compound & symmetry & functional & remark & result \\
\hline
K$_{2}$NbO$_{3}$F & I4mm & DFT-HSE06 & - & formation energy -2.66 eV/atom \\
YCuIn & C2/m & MACE-MPA-0 (machine-learned potential) & without LO-TO splitting & top zone-centre optical mode 191 cm-1 \\